First-principles data

At the r2SCAN level, a Zn atom (bonded to 4 O; 3.98 Å from the defect) at an O vacancy holding two H (charge 0; as two H on metals; the missing O was bonded to 4 Zn; nearest metals Zn at 2.0 Å, Zn at 2.1 Å, Zn at 2.4 Å, Zn at 2.8 Å and Zn at 2.9 Å) in amorphous Ga-Zn oxide (Ga:Zn = 1:5) (remark: such values missed their lab check; a learned potential made the glass; includes a lasting rearrangement of the glass) shows a QCC C_Q for Zn-67 of -17.8 MHz and an EFG tensor asymmetry of 0.89.